Simulation summary

pristine Mo(110), reaction C2H5S* → C2H5* + S* at a full inhibitor layer of ethanethiol (bound by EtSH → C2H5S* + ½ H2; 5.9 per nm²), 1.54 nm² supercell / r²SCAN+rVV10 / d_TS(S–C) of the bond cleaved in the reaction 2.30 Å / lower bound on the imaginary frequency of the transition state 296 cm-1